Calculated properties

r2SCAN on HSE06 geometries predicts that Va_O in alpha-quartz silicon dioxide (charge -1, spin 1/2, about C1 symmetry, nucleus: O with 2 Si at 1.61 to 1.63 Å, 4.23 Å from the atom with the most spin) (remark: a lower, rearranged state exists; in a test radical the isotropic part was over 25% off the all-electron value) has an isotropic ¹⁷O hyperfine coupling a of -6.34 MHz and an axial ¹⁷O hyperfine coupling b (A∥ = a + 2b) of -0.90 MHz.
DFT-HSE06 gives the O_i-O_i complex in alpha-aluminum oxide (charge -1, spin 1/2, about C1 symmetry, nucleus: O with 4 Al at 1.83 to 1.99 Å, 2.29 Å from the atom with the most spin) (remark: this charge is never the stable one) an isotropic ¹⁷O hyperfine coupling a of -10.2 MHz, an axial ¹⁷O hyperfine coupling b (A∥ = a + 2b) of -3.29 MHz, a quadrupole coupling eQVzz/h of ¹⁷O of 2.47 MHz, a field-gradient asymmetry η of 0.46, a net spin on the atom (in its Voronoi cell) of 0.017 electrons and a net s spin on the atom (in its PAW sphere) of 0.001 electrons.
DFT-HSE06 gives Ru_Hf in monoclinic hafnia (charge -3, spin 1/2, about C1 symmetry, nucleus: O with 2 Hf at 1.93 to 1.94 Å, 3.13 Å from the atom with the most spin) (remark: this charge is never the stable one) an isotropic ¹⁷O hyperfine coupling a of -2.63 MHz, an axial ¹⁷O hyperfine coupling b (A∥ = a + 2b) of -0.90 MHz, a quadrupole coupling eQVzz/h of ¹⁷O of 1.33 MHz, a field-gradient asymmetry η of 0.56, a net spin on the atom (in its Voronoi cell) of 0.006 electrons and a net p spin on the atom (in its PAW sphere) of 0.003 electrons.
DFT-HSE06 predicts that the Va_In-N_O complex in monoclinic IGZO (P2/m) (Ga and Zn ordered in rows, charge 0, spin 1, on the In site with 6 O at a mean 2.19 Å and the O site with 1 Ga and 3 In at a mean 2.15 Å, about C1 symmetry, nucleus: O with 1 Zn at 2.02 Å and 3 In at 2.13 to 2.17 Å, 2.97 Å from the atom with the most spin) has an isotropic ¹⁷O hyperfine coupling a of -7.80 MHz, an axial ¹⁷O hyperfine coupling b (A∥ = a + 2b) of -1.82 MHz, a quadrupole coupling eQVzz/h of ¹⁷O of 0.81 MHz, a field-gradient asymmetry η of 0.86, a net spin on the atom (in its Voronoi cell) of 0.031 electrons and a net s spin on the atom (in its PAW sphere) of 0.002 electrons.